First-principles data

TiWSe₃Te (P3m1)
functional: OFR2
density of states within about 0.4 eV of the Fermi energy: 0.396 states/eV per atom

Sn₅C₄Ge (I4̄m2)
functional: r2SCAN meta-GGA
remark: without LO-TO splitting
highest optical phonon frequency at Γ: 595 1/cm

NbTiP₂ (R3m)
functional: SCAN
calculated bandgap: 0.0 eV

RuInNaH₆ (P312)
functional: r2SCAN meta-GGA
calculated bandgap: 2.3 eV